Calculations on the lutetium–tantalum complex (Lu_Hf–Ta_Hf) in monoclinic hafnium dioxide (P21/c, #14) (charge +1, spin 1/2, about C1 symmetry, nucleus: O with 3 Hf at 2.06 to 2.16 Å, 2.65 Å from the atom with the most spin) with r²SCAN on HSE06 geometries yield a N↑ − N↓ in the atom's Voronoi cell of 0.090 electrons.